Computed values

| Crystal | System | Theory | Remark | Result |
|---|---|---|---|---|
| reaction Ru(dmpd)2* → Ru(CH3C(CH)CHC(CH2)CH3)(dmpd)* + H* on Ru(0001) precovered with 5.0 H per nm² | 1.59 nm² cell, dmpd: 2,4-dimethylpentadienyl | harmonic transition-state theory on optB88-vdW//rev-vdW-DF2 | the same calculation in rev-vdW-DF2 missed its lab check on clean surfaces' barriers; the search may have missed a lower arrangement of the layer; the barrier may be too low, as DFT didn't follow the whole path; no saddle, as the path falls straight to the products; may be too fast, as any rise to the separated fragments isn't counted | log10 of the forward rate constant in s⁻¹ (200 °C) 13.0; log10 of the forward rate constant in s⁻¹ (300 °C) 13.0; log10 of the forward rate constant in s⁻¹ (400 °C) 12.9 |
| elementary step Ti(HN(CH3)2)(NH)* → Ti(NH)* + HN(CH3)2* over N–Ti-terminated TiN(100) | - | harmonic transition-state theory on optB88-vdW//rev-vdW-DF2 | the same calculation in rev-vdW-DF2 missed its lab check on barriers | log10 of the forward rate constant in s⁻¹ (200 °C) 3.0; log10 of the forward rate constant in s⁻¹ (300 °C) 4.6; log10 of the forward rate constant in s⁻¹ (400 °C) 5.8; log10 of the backward rate constant in s⁻¹ (300 °C, per site at unit coverages) 8.5 |
| surface reaction CH3NCH2_ads → CH3NCH_ads + H_ads on C54-type TiSi2(131) terminated by both Si and Ti atoms (axis convention a < b < c) | - | harmonic transition-state theory on RPBE//rev-vdW-DF2 | - | log10 of the forward rate constant in s⁻¹ (200 °C) 7.5; log10 of the forward rate constant in s⁻¹ (300 °C) 8.5; log10 of the forward rate constant in s⁻¹ (400 °C) 9.3; log10 of the backward rate constant in s⁻¹ (300 °C, per site at unit coverages) 9.2; log10 of the reaction probability per collision from the gas (300 °C) -0.1 |
| the reaction SiFCH3* → CH3* + SiF* on Ir(111) | - | harmonic transition-state theory on RPBE//rev-vdW-DF2 | - | log10 of the forward rate constant in s⁻¹ (200 °C) 6.0; log10 of the forward rate constant in s⁻¹ (300 °C) 7.1; log10 of the forward rate constant in s⁻¹ (400 °C) 7.8; log10 of the backward rate constant in s⁻¹ (300 °C, per site at unit coverages) 6.9 |
| reaction Mo((CH3)3CN)2(N(CH3)2)2* → Mo(CH3C(CH2)(CH3)N)((CH3)3CN)(N(CH3)2)2* + H* on Mo(111) | - | harmonic transition-state theory on RPBE//rev-vdW-DF2 | - | log10 of the forward rate constant in s⁻¹ (200 °C) 8.0; log10 of the forward rate constant in s⁻¹ (300 °C) 8.9; log10 of the forward rate constant in s⁻¹ (400 °C) 9.5; log10 of the backward rate constant in s⁻¹ (300 °C, per site at unit coverages) 5.1; log10 of the reaction probability per collision from the gas (300 °C) -12.1 |
| reaction CH* → C* + H* on Al-terminated γ-TiAl(110) | - | harmonic transition-state theory on RPBE//rev-vdW-DF2 | - | log10 of the forward rate constant in s⁻¹ (200 °C) 0.8; log10 of the forward rate constant in s⁻¹ (300 °C) 3.0; log10 of the forward rate constant in s⁻¹ (400 °C) 4.5; log10 of the backward rate constant in s⁻¹ (300 °C, per site at unit coverages) 3.7 |
| SiIN(C(CH3)(NCH(CH3)2))(CH(CH3)2)* → iPr-amd* + SiI* on the Si-terminated CoSi2(111) surface | iPr-amd: N,N'-diisopropylacetamidinate | harmonic transition-state theory on rev-vdW-DF2 | this method missed its lab check on barriers | log10 of the forward rate constant in s⁻¹ (200 °C) -0.2; log10 of the forward rate constant in s⁻¹ (300 °C) 2.0; log10 of the forward rate constant in s⁻¹ (400 °C) 3.6; log10 of the backward rate constant in s⁻¹ (300 °C, per site at unit coverages) 2.7 |
| the reaction Al(Me-amd)(C2H5)2* → Al(C2H5)2* + Me-amd* on Al/Ni-terminated NiAl(110) | Me-amd: N,N'-dimethylacetamidinate | harmonic transition-state theory on rev-vdW-DF2 | this method missed its lab check on barriers | log10 of the forward rate constant in s⁻¹ (200 °C) 9.6; log10 of the forward rate constant in s⁻¹ (300 °C) 10.3; log10 of the forward rate constant in s⁻¹ (400 °C) 10.7; log10 of the backward rate constant in s⁻¹ (300 °C, per site at unit coverages) 8.6; log10 of the reaction probability per collision from the gas (300 °C) 0.0 |
| the reaction cyclo[C(CH2CH3)(SiH)CHCHCHCH]* → (EtCp)* + SiH* on Si-terminated IrSi(011) (axes b < a < c) | - | harmonic transition-state theory on rev-vdW-DF2 | this method missed its lab check on barriers; no saddle, as the path falls straight to the products | log10 of the forward rate constant in s⁻¹ (200 °C) 7.6; log10 of the forward rate constant in s⁻¹ (300 °C) 8.5; log10 of the forward rate constant in s⁻¹ (400 °C) 9.2; log10 of the backward rate constant in s⁻¹ (300 °C, per site at unit coverages) 9.3 |
| the reaction O2* → 2 O* on Si-terminated MnP-type RhSi(011) (axes b < a < c) | - | harmonic transition-state theory on r²SCAN+rVV10//rev-vdW-DF2 | the same calculation in rev-vdW-DF2 missed its lab check on barriers; it probably has a faster way to split | log10 of the forward rate constant in s⁻¹ (200 °C) 12.8; log10 of the forward rate constant in s⁻¹ (300 °C) 12.8; log10 of the forward rate constant in s⁻¹ (400 °C) 12.8; log10 of the backward rate constant in s⁻¹ (300 °C, per site at unit coverages) -9.4; log10 of the reaction probability per collision from the gas (300 °C) 0.0 |
| surface reaction SiClN(CH3)2(ad) → N(CH3)2(ad) + SiCl(ad) on Si-terminated MoSi2(10-11) (hexagonal phase) | - | harmonic transition-state theory on r²SCAN+rVV10//rev-vdW-DF2 | the same calculation in rev-vdW-DF2 missed its lab check on barriers; the surface itself rearranges | log10 of the forward rate constant in s⁻¹ (200 °C) 8.4; log10 of the forward rate constant in s⁻¹ (300 °C) 9.3; log10 of the forward rate constant in s⁻¹ (400 °C) 9.9; log10 of the backward rate constant in s⁻¹ (300 °C, per site at unit coverages) 7.7 |
| fragmentation of adsorbed SiF3CH3 into CH3 and SiF3 adspecies on Si-terminated Mo3Si(110) | - | harmonic transition-state theory on rev-vdW-DF2 | this method missed its lab check on barriers; DFT didn't follow the whole path | log10 of the forward rate constant in s⁻¹ (200 °C) 0.5; log10 of the forward rate constant in s⁻¹ (300 °C) 2.3; log10 of the forward rate constant in s⁻¹ (400 °C) 3.5; log10 of the backward rate constant in s⁻¹ (300 °C, per site at unit coverages) -0.1; log10 of the reaction probability per collision from the gas (300 °C) -10.8 |
| SiCl3OC(CH3)(CHC(CH3)(O))(a) → SiCl2OC(CH3)(CHC(CH3)(O))(a) + Cl(a) on NiSi2 (111) with Si termination | - | harmonic transition-state theory on optB88-vdW//rev-vdW-DF2 | the same calculation in rev-vdW-DF2 missed its lab check on barriers; a lower, chelated state may have been missed | log10 of the forward rate constant in s⁻¹ (200 °C) 2.8; log10 of the forward rate constant in s⁻¹ (300 °C) 4.5; log10 of the forward rate constant in s⁻¹ (400 °C) 5.7 |
| reaction NiCp(NO)* → Ni(cyclo[CCHCHCHCH])(NO)* + H* on Ni-terminated δ-Ni2Si(100) (axes b < a < c) | - | harmonic transition-state theory on optB88-vdW//rev-vdW-DF2 | the same calculation in rev-vdW-DF2 missed its lab check on barriers | log10 of the forward rate constant in s⁻¹ (200 °C) 2.6; log10 of the forward rate constant in s⁻¹ (300 °C) 4.5; log10 of the forward rate constant in s⁻¹ (400 °C) 5.9; log10 of the backward rate constant in s⁻¹ (300 °C, per site at unit coverages) 10.3; log10 of the reaction probability per collision from the gas (300 °C) 0.0 |
| CH3N(CH2)CH2CHN(CH3)CH3(ads) → CH3N(CH2)CH2CHN(CH2)CH3(ads) + H(ads) on CoSi(100) with mixed Co/Si termination | - | harmonic transition-state theory on optB88-vdW//rev-vdW-DF2 | the same calculation in rev-vdW-DF2 missed its lab check on barriers | log10 of the forward rate constant in s⁻¹ (200 °C) 6.0; log10 of the forward rate constant in s⁻¹ (300 °C) 7.3; log10 of the forward rate constant in s⁻¹ (400 °C) 8.3; log10 of the backward rate constant in s⁻¹ (300 °C, per site at unit coverages) 10.5 |
| Rh(CO)2(ads) → Rh(CO)(ads) + CO(ads) on Rh(211) | - | harmonic transition-state theory on optB88-vdW//rev-vdW-DF2 | the same calculation in rev-vdW-DF2 missed its lab check on barriers | log10 of the forward rate constant in s⁻¹ (200 °C) 10.5; log10 of the forward rate constant in s⁻¹ (300 °C) 10.9; log10 of the forward rate constant in s⁻¹ (400 °C) 11.1; log10 of the backward rate constant in s⁻¹ (300 °C, per site at unit coverages) 9.6 |
| CH2CNH(ads) → CH2CN(ads) + H(ads) on NiSi(111) with mixed Ni/Si termination | - | harmonic transition-state theory on rev-vdW-DF2 | this method missed its lab check on barriers; the surface itself rearranges | log10 of the forward rate constant in s⁻¹ (200 °C) 0.1; log10 of the forward rate constant in s⁻¹ (300 °C) 2.4; log10 of the forward rate constant in s⁻¹ (400 °C) 4.0; log10 of the backward rate constant in s⁻¹ (300 °C, per site at unit coverages) -0.9; log10 of the reaction probability per collision from the gas (300 °C) 0.0 |
| reaction Al(N(CH3)2)(Me-amd)* → Al(Me-amd)* + N(CH3)2* on Al-terminated RuAl(100) | Me-amd: N,N'-dimethylacetamidinate | harmonic transition-state theory on rev-vdW-DF2 | this method missed its lab check on barriers | log10 of the forward rate constant in s⁻¹ (200 °C) 4.5; log10 of the forward rate constant in s⁻¹ (300 °C) 6.2; log10 of the forward rate constant in s⁻¹ (400 °C) 7.4; log10 of the backward rate constant in s⁻¹ (300 °C, per site at unit coverages) 9.2 |
| reaction Al(EtCp)(CH3)2* → Al(EtCp)(CH3)* + CH3* on Al/Ir-terminated IrAl(110) | - | harmonic transition-state theory on rev-vdW-DF2 | this method missed its lab check on barriers | log10 of the forward rate constant in s⁻¹ (200 °C) 10.1; log10 of the forward rate constant in s⁻¹ (300 °C) 10.6; log10 of the forward rate constant in s⁻¹ (400 °C) 11.0; log10 of the backward rate constant in s⁻¹ (300 °C, per site at unit coverages) 6.5; log10 of the reaction probability per collision from the gas (300 °C) 0.0 |
| Ta(NH3)F3* → Ta(NH2)(HF)F2* on the N-terminated ε-TaN(10-11) surface | - | harmonic transition-state theory on RPBE//rev-vdW-DF2 | the saddle has no imaginary mode on a rigid slab; a lower path, on which other bonds change too, may exist | log10 of the forward rate constant in s⁻¹ (200 °C) -7.4; log10 of the forward rate constant in s⁻¹ (300 °C) -3.8; log10 of the forward rate constant in s⁻¹ (400 °C) -1.3; log10 of the backward rate constant in s⁻¹ (300 °C) 6.7 |
| reaction SiHN(C(CH3)(NCH3))(CH3)* → Me-amd* + SiH* on Sc/Si-terminated ScSi(010) (axes c < a < b) | Me-amd: N,N'-dimethylacetamidinate | harmonic transition-state theory on RPBE//rev-vdW-DF2 | the program warned about an electronic state | log10 of the forward rate constant in s⁻¹ (200 °C) 12.8; log10 of the forward rate constant in s⁻¹ (300 °C) 12.8; log10 of the forward rate constant in s⁻¹ (400 °C) 12.8; log10 of the backward rate constant in s⁻¹ (300 °C, per site at unit coverages) -0.2 |
| the reaction Sc(Cp)* + H* → Sc* + CpH* on Al/Sc-terminated Al3Sc(111) | - | harmonic transition-state theory on optB88-vdW//rev-vdW-DF2 | the same calculation in rev-vdW-DF2 missed its lab check on barriers; the saddle is only one stage's, and another may be higher; DFT didn't follow the whole path | log10 of the forward rate constant in s⁻¹ (200 °C, per site at unit coverages) -18.6; log10 of the forward rate constant in s⁻¹ (300 °C, per site at unit coverages) -13.2; log10 of the forward rate constant in s⁻¹ (400 °C, per site at unit coverages) -9.5; log10 of the backward rate constant in s⁻¹ (300 °C, per site at unit coverages) 7.2 |
| breakup of adsorbed BOC(CF3)(CHC(CF3)(O)) into surface-bound hfac and one B adatom on the copper (111) surface | hfac: hexafluoroacetylacetonate | harmonic transition-state theory on optB88-vdW//rev-vdW-DF2 | the same calculation in rev-vdW-DF2 missed its lab check on barriers | log10 of the forward rate constant in s⁻¹ (200 °C) -7.5; log10 of the forward rate constant in s⁻¹ (300 °C) -4.0; log10 of the forward rate constant in s⁻¹ (400 °C) -1.5; log10 of the backward rate constant in s⁻¹ (300 °C, per site at unit coverages) 10.5 |
| loss of one Cl ligand from Al(N(CH3)2)Cl2* to form Al(N(CH3)2)Cl* and Cl* on Al3Ti(110) with Al termination | - | harmonic transition-state theory on r²SCAN+rVV10//rev-vdW-DF2 | the same calculation in rev-vdW-DF2 missed its lab check on barriers | log10 of the forward rate constant in s⁻¹ (200 °C) 9.8; log10 of the forward rate constant in s⁻¹ (300 °C) 10.3; log10 of the forward rate constant in s⁻¹ (400 °C) 10.7; log10 of the backward rate constant in s⁻¹ (300 °C, per site at unit coverages) 11.8; log10 of the reaction probability per collision from the gas (300 °C) 0.0 |
| the reaction SiBr2I* → SiBr2* + I* on Si-terminated TiSi(210) (axes b < c < a) | - | harmonic transition-state theory on optB88-vdW//rev-vdW-DF2 | the same calculation in rev-vdW-DF2 missed its lab check on barriers; no saddle, as the path falls straight to the products | log10 of the forward rate constant in s⁻¹ (200 °C) 13.0; log10 of the forward rate constant in s⁻¹ (300 °C) 13.1; log10 of the forward rate constant in s⁻¹ (400 °C) 13.1; log10 of the backward rate constant in s⁻¹ (300 °C, per site at unit coverages) 11.6 |
| fragmentation of adsorbed SiCl3OCH3 into CH3O and SiCl3 adspecies on Si-terminated NbSi2(10-12) | - | harmonic transition-state theory on rev-vdW-DF2 | this method missed its lab check on barriers; DFT didn't follow the whole path | log10 of the forward rate constant in s⁻¹ (200 °C) 6.7; log10 of the forward rate constant in s⁻¹ (300 °C) 7.4; log10 of the forward rate constant in s⁻¹ (400 °C) 8.0; log10 of the backward rate constant in s⁻¹ (300 °C, per site at unit coverages) 0.0; log10 of the reaction probability per collision from the gas (300 °C) -5.5 |